Simulation summary

Task: estimate the r2SCAN+rVV10 result for a (100)-oriented surface of B1 Cu1 F6 in P2_1/c, monoclinic.
Answer: E_vac − E_CBM (semilocal DFT) 10.00 eV and semilocal IP 11.16 eV

Q: What does r2SCAN+rVV10 give for Ag2 F5 H3 I4 Rb4 in P1, triclinic?
A: The shear elastic modulus is 6 GPa and the modulus of elasticity is 16 GPa.

Q: What does r2SCAN give for Ac1 Ni1 O3 in Pm-3m, cubic?
A: The volume is 12 A^3/atom.

Task: estimate the HSE06+D3 result for As1 Cl1 Ge1 S3 in P-3, trigonal.
Answer: volume 25 A^3/atom